First-principles data

compound	space group	system	functional	migration barrier for Fe by vacancies along the easiest path, by a learned potential [eV]
Fe$_{5}$Co$_{4}$Ge	C2/m, #12	ion: Fe, by: vacancy, directions: 1	a learned potential (on structures that it relaxed and DFT didn't)	1.23